monoclinic HfO2 [P21/c], Mg on Hf's site next to Si on Hf's site by hybrid DFT (HSE06) (remark: some electrons of Mg_Hf–Si_Hf(-4) may be the host's own; Mg_Hf–Si_Hf(-4) may not be converged; some electrons of Si_Hf(-2) may be the host's own) => E_bind for Fermi energy at the conduction band edge (positive means attraction) -0.33 eV